Computed values

DFT (LDA) run on YRhIn (space group P-62m), (10-10) surface, 6.4 Å film (remark: doubtful) finished: density of states N(E) averaged over approximately EF ± 0.2 eV = 0.654 states/eV per atom
DFT (r2SCAN) run on Pt7Cu4 intermetallic (space group P-1, triclinic), (010) surface, 9.2 Å film finished: density of states N(E) averaged over approximately EF ± 0.2 eV = 0.928 states/eV per atom